Simulation summary

rhombohedral platinum diselenide (PtSe2) (R-3m), isolated sheet, 2L
functional: r²SCAN+rVV10
electron affinity χ: 4.6 eV

hexagonal Hf3ZrNb2N6 (P-6m2), point defect V_{Hf}× (site 1 of 2), periodic cell with 48 atoms
functional: DFT-PBEsol
density of states within about 0.4 eV of the Fermi energy: 0.277 states/eV per atom

triclinic Ba2NiTe4O10Cl2 (P-1), point defect V_{O}× (site 1 of 5), 38-atom host supercell, chemical potentials taken from the elemental phases
functional: DFT-r2SCAN
energy of formation: 2.9 eV

GaSn2Sb (I-42d), Pb substituting for Ga, 1 in 8
functional: BEEF-vdW
remark: doubtful: it includes the strain energy of another functional's geometry
energy of substitution: 0.6 eV

monoclinic Ag3Zn2F8 (C2/m), (110)-oriented surface, 11.1 Å thin film
functional: DFT-r2SCAN
electron affinity χ: 7.2 eV

monoclinic Ga3Al5As6Sb2 (Cm), point defect Te_{Sb} (next to 3 Al and 1 Ga), site fraction 1/6
functional: DFT-r2SCAN
remark: doubtful
energy of substitution: 0.3 eV

trigonal RhPd (P-3m1), (10-10)-oriented surface, 9.4 Å thin film
functional: DFT (LDA)
remark: doubtful: it includes the strain energy of another functional's geometry
specific surface energy: 2.3 J m⁻²

Ga4Al4TeSe3S4 (P3m1)
functional: r²SCAN+D3(BJ)
atomic volume: 24 Å³/atom

Au3Al2 (Pnma), (100) surface, 6.0 Å film
functional: r²SCAN+D4
density of states within about 0.2 eV of the Fermi energy: 0.349 states/eV per atom

tetragonal Mn3Ni (I4/mmm)
functional: AM05
remark: doubtful: the cell isn't fully relaxed
E_f: 0.0 eV atom⁻¹

WRh (Pmma), (100) surface, 8.8 Å film
functional: DFT-r2SCAN
work function: 4.9 eV

hexagonal Ba4Mg2RhCu (P-6m2), point defect Rh_{Mg}× (next to 3 Rh), 32-atom host supercell, chemical potentials taken from the elemental phases
functional: WC
remark: doubtful: it includes the strain energy of another functional's geometry
energy of formation: 0.5 eV

V5Co8 (R-3m)
functional: PET-OMat-S (machine-learned potential)
G_VRH: 96.48 GPa
isotropic Young's modulus in the Voigt–Reuss–Hill (VRH) scheme: 248.6 GPa
elastic stiffness coefficient c11: 349.2 GPa
elastic stiffness coefficient c12: 129.2 GPa
elastic stiffness coefficient c13: 116.0 GPa
elastic stiffness coefficient c33: 339.3 GPa

tetragonal Hf8MoW3Pb4 (I4/mmm)
functional: PET-OMat-S (machine-learned potential)
remark: doubtful: it relaxed to a cell whose proportions differ from the given one's by over 8%
E_f: 0.0 eV atom⁻¹

rhombohedral BaSrPtGe (R3m), (11-20)-oriented surface, 4.4 Å thin film
functional: DFT-HSE06
remark: doubtful
density of states within about 0.2 eV of the Fermi energy: 0.728 states/eV per atom

rhombohedral potassium hexafluoroarsenate (KAsF6) (R-3m), (11-20)-oriented surface, 11.2 Å thin film
functional: PET-MAD-S 1.6 (machine-learned potential)
specific surface energy: 0.1 J m⁻²

hexagonal ScPtGa (P-6m2), point defect Ga_{Pt}×, periodic cell with 36 atoms
functional: r²SCAN+rVV10
density of states within about 0.4 eV of the Fermi energy: 0.478 states/eV per atom

NbMoCr2C2 (P4mm)
functional: HISS
density of states within about 0.4 eV of the Fermi energy: 0.443 states/eV per atom

monoclinic YScTe3 (P21/m)
functional: DFT-PBEsol
remark: doubtful: the gap is so narrow that the bands may be inverted
average electron effective mass: 0.52 m0

Cu2CdGeSe2Te2 (Fmm2), Bi substituting for Te, 1 in 8
functional: DFT (LDA)
density of states within about 0.4 eV of the Fermi energy: 0.199 states/eV per atom

tetragonal Pd6CuGa (P4/mmm)
functional: WC
density of states within about 0.4 eV of the Fermi energy: 0.895 states/eV per atom

ZrTa3C4 (Pmmm), Hf substituting for Zr, 1 in 4
functional: mBEEF
remark: doubtful: it includes the strain energy of another functional's geometry
energy of substitution: -0.2 eV

cubic Ba2TiTaO6 (Fm-3m), point defect Ta_{Ti}×, periodic cell with 40 atoms
functional: DFT-HSE06
remark: doubtful
density of states within about 0.4 eV of the Fermi energy: 0.194 states/eV per atom

MgZr3O (Pm-3m), neutral Zr-on-Mg antisite, 35-atom cell
functional: DFT-r2SCAN
mean outward NN displacement Δr around the defect: -0.023 Å
greatest distance moved by any host atom: 0.032 Å